First-principles data

With r2SCAN+SOC, we obtain for holes in CsTh2(PO4)3 (C2/c) a Seebeck coefficient at 900 K (doping 1e+18 per cm³) of 790 μV/K, a Seebeck coefficient at 900 K (doping 1e+19 per cm³) of 591 μV/K, a Seebeck coefficient at 900 K (doping 1e+20 per cm³) of 393 μV/K and a Seebeck coefficient at 900 K (doping 1e+21 per cm³) of 198 μV/K.